amorphous Al2O3 between TaN(001) electrodes, Al atom (bonded to 4 O at 1.73 to 1.81 Å; 3.4 Å into the amorphous Al2O3 from the electrode's outer plane) in a stack / LAK ΔSCF on r²SCAN geometries (remark: atoms' shifts narrowly missed their lab check; one small model of the interface; the stack has a lower, rebuilt form; the oxide's binding energies are probably too high) / Al 2p BE (vs. E_F, calibrated to one measured line): 76.22 eV